With r2SCAN+U, we obtain for MnCrSnO6 (P42nm) a net magnetic moment of 0.00 μB per atom.